Ba4CaZn5 in P4/mmm; DFT-r2SCAN; avg. Bader vol. (Ba) 31.2 Å³; avg. Bader vol. (Ca) 16.0 Å³; avg. Bader vol. (Zn) 35.5 Å³
orthorhombic KCuAlF6 in Pnma; r2SCAN+U; avg. Bader vol. (K) 20.3 Å³; avg. Bader vol. (Cu) 8.7 Å³; avg. Bader vol. (Al) 3.0 Å³; avg. Bader vol. (F) 13.6 Å³
monoclinic Cs2Na2ThO4 in C2/m; DFT-r2SCAN; avg. Bader vol. (Cs) 36.5 Å³; avg. Bader vol. (Na) 9.5 Å³; avg. Bader vol. (Th) 19.1 Å³; avg. Bader vol. (O) 18.9 Å³
monoclinic C7H13IO5 in C2; r2SCAN+rVV10; avg. Bader vol. (C) 8.0 Å³; avg. Bader vol. (H) 4.6 Å³; avg. Bader vol. (O) 15.8 Å³; avg. Bader vol. (I) 48.0 Å³
Ca2MgIn in Cmcm; DFT-r2SCAN; avg. Bader vol. (Ca) 17.8 Å³; avg. Bader vol. (Mg) 22.0 Å³; avg. Bader vol. (In) 62.6 Å³
tetragonal TaPd6Pt in I4/mmm; DFT-r2SCAN; avg. Bader vol. (Ta) 12.2 Å³; avg. Bader vol. (Pd) 15.3 Å³; avg. Bader vol. (Pt) 17.2 Å³
MgTi3Pt4 in Pmma; DFT-r2SCAN; avg. Bader vol. (Mg) 5.1 Å³; avg. Bader vol. (Ti) 9.8 Å³; avg. Bader vol. (Pt) 22.4 Å³
Sc6InAs2Se3 in C2/m; DFT-r2SCAN; avg. Bader vol. (Sc) 11.6 Å³; avg. Bader vol. (In) 33.9 Å³; avg. Bader vol. (As) 30.5 Å³; avg. Bader vol. (Se) 30.2 Å³
triclinic C13H14AgBF4N2S2 in P-1; r2SCAN+rVV10; avg. Bader vol. (F) 15.8 Å³
Mn3Al2Si3O12 in Ia-3d; r2SCAN+U; avg. Bader vol. (Mn) 9.8 Å³; avg. Bader vol. (Al) 3.1 Å³; avg. Bader vol. (Si) 2.8 Å³; avg. Bader vol. (O) 12.7 Å³
Ca8RhAg2 in C2/m; DFT-r2SCAN; avg. Bader vol. (Ca) 24.3 Å³; avg. Bader vol. (Rh) 53.9 Å³; avg. Bader vol. (Ag) 58.0 Å³
monoclinic Mn6Fe2Co in P2_1/m; DFT-r2SCAN; avg. Bader vol. (Mn) 12.7 Å³; avg. Bader vol. (Fe) 13.5 Å³; avg. Bader vol. (Co) 13.7 Å³
trigonal RbBaBiBr6 in P-31c; r2SCAN+rVV10; avg. Bader vol. (Rb) 29.6 Å³; avg. Bader vol. (Ba) 29.1 Å³; avg. Bader vol. (Bi) 21.9 Å³; avg. Bader vol. (Br) 45.0 Å³
CaCoTeO5 in C2/c; r2SCAN+U; avg. Bader vol. (Ca) 12.8 Å³; avg. Bader vol. (Co) 11.3 Å³; avg. Bader vol. (Te) 8.5 Å³; avg. Bader vol. (O) 14.4 Å³
monoclinic calcium orthogermanate in P2_1/c; DFT-r2SCAN; avg. Bader vol. (Ca) 11.8 Å³; avg. Bader vol. (Ge) 7.8 Å³; avg. Bader vol. (O) 15.0 Å³
LuCu6O8Br in Fm-3m; DFT-r2SCAN; avg. Bader vol. (Lu) 10.9 Å³; avg. Bader vol. (Cu) 10.3 Å³; avg. Bader vol. (Br) 31.0 Å³; avg. Bader vol. (O) 11.1 Å³
Y[B(OH)4](SO4)·2H2O in P-1; r2SCAN+rVV10; avg. Bader vol. (Y) 11.9 Å³; avg. Bader vol. (H) 1.8 Å³; avg. Bader vol. (B) 1.1 Å³; avg. Bader vol. (S) 3.5 Å³; avg. Bader vol. (O) 16.1 Å³
Cu4Zn3Al2 in P-3m1; DFT-r2SCAN; avg. Bader vol. (Cu) 14.9 Å³; avg. Bader vol. (Zn) 12.9 Å³; avg. Bader vol. (Al) 8.3 Å³
monoclinic Ca3Th2UN6 in C2/m; DFT-r2SCAN; avg. Bader vol. (Ca) 12.9 Å³; avg. Bader vol. (Th) 19.4 Å³; avg. Bader vol. (U) 16.6 Å³; avg. Bader vol. (N) 16.5 Å³
La2HgC2 in C2/c; DFT-r2SCAN; avg. Bader vol. (La) 23.3 Å³; avg. Bader vol. (Hg) 37.0 Å³; avg. Bader vol. (C) 14.7 Å³
orthorhombic PdPt6Zn5 in Immm; DFT-r2SCAN; avg. Bader vol. (Pd) 14.6 Å³; avg. Bader vol. (Pt) 17.9 Å³; avg. Bader vol. (Zn) 10.1 Å³
tetragonal LiAl5Se8 in P-42m; r2SCAN+rVV10; avg. Bader vol. (Li) 3.7 Å³; avg. Bader vol. (Al) 6.4 Å³; avg. Bader vol. (Se) 37.7 Å³
tetragonal CuMgPdF6 in P4_2nm; r2SCAN+U; avg. Bader vol. (Cu) 8.9 Å³; avg. Bader vol. (Mg) 4.6 Å³; avg. Bader vol. (Pd) 14.6 Å³; avg. Bader vol. (F) 13.3 Å³
monoclinic Pb5MgTi2Nb2O15 in Cm; DFT-r2SCAN; avg. Bader vol. (Pb) 19.8 Å³; avg. Bader vol. (Mg) 4.7 Å³; avg. Bader vol. (Ti) 7.1 Å³; avg. Bader vol. (Nb) 9.0 Å³; avg. Bader vol. (O) 12.9 Å³
Ba5Sr5Ca2 in C2/m; DFT-r2SCAN; avg. Bader vol. (Ba) 54.0 Å³; avg. Bader vol. (Sr) 54.4 Å³; avg. Bader vol. (Ca) 74.2 Å³
rhombohedral Ni3Co3Se8 in R-3m; DFT-r2SCAN; avg. Bader vol. (Ni) 12.8 Å³; avg. Bader vol. (Co) 10.2 Å³; avg. Bader vol. (Se) 21.2 Å³
orthorhombic YSc2Ag2 in Cmcm; DFT-r2SCAN; avg. Bader vol. (Y) 18.1 Å³; avg. Bader vol. (Sc) 15.7 Å³; avg. Bader vol. (Ag) 30.2 Å³
orthorhombic LaIn2S4 in Cmcm; DFT-r2SCAN; avg. Bader vol. (La) 21.3 Å³; avg. Bader vol. (In) 16.8 Å³; avg. Bader vol. (S) 27.0 Å³
monoclinic Hf2Nb3Ga4 in P2_1/c; DFT-r2SCAN; avg. Bader vol. (Hf) 15.9 Å³; avg. Bader vol. (Nb) 16.6 Å³; avg. Bader vol. (Ga) 19.2 Å³
tetragonal BiCu2AlSe4 in I-42m; r2SCAN+rVV10; avg. Bader vol. (Bi) 28.7 Å³; avg. Bader vol. (Cu) 15.6 Å³; avg. Bader vol. (Al) 6.5 Å³; avg. Bader vol. (Se) 31.7 Å³
B-type Ho2Si2O7; DFT-r2SCAN; avg. Bader vol. (Ho) 12.8 Å³; avg. Bader vol. (Si) 2.8 Å³; avg. Bader vol. (O) 14.0 Å³
CaLa2Ga3 in P4/mmm; DFT-r2SCAN; avg. Bader vol. (Ca) 14.6 Å³; avg. Bader vol. (La) 24.9 Å³; avg. Bader vol. (Ga) 30.6 Å³